Formula & Space group & System & Theory & E_f(q = +1, E_F = E_VBM) [eV] & E_f(q = 0, E_F = E_VBM) [eV] \\
\hline
SnSr2 & Pnma, #62 & Li in an interstitial position, growth conditions most conducive to defect formation & r2SCAN with HSE06 band edges & 0.20 & 0.79 \\